Task: estimate the DD-PBE0 on HSE06 geometries result for interstitial oxygen complexed with a silicon-for-hafnium substitution in ordered Hf0.5Zr0.5O2 (space group Pc, #7) (polar orthorhombic phase, Hf and Zr in alternate (001) planes, charge -1, spin 1/2, about C1 symmetry, nucleus: Zr with 8 O at 2.10 to 2.39 Å, 2.14 Å from the atom with the most spin) (remark: this charge is never the stable one; the isotropic part is numerically unsure by about 3 MHz; the isotropic part lacks core polarization).
Answer: ⁹¹Zr isotropic hyperfine coupling constant 11.3 MHz

Task: estimate the PBEsol on HSE06 geometries result for a scandium-for-zirconium substitution complexed with an aluminum-for-zirconium substitution in monoclinic zirconium dioxide (charge -1, spin 1/2, about C1 symmetry, nucleus: Zr with 7 O at 2.05 to 2.30 Å, 4.76 Å from the atom with the most spin) (remark: this charge is never the stable one; the isotropic part is numerically unsure by about 3 MHz; the isotropic part lacks core polarization).
Answer: ⁹¹Zr isotropic hyperfine coupling constant 0.94 MHz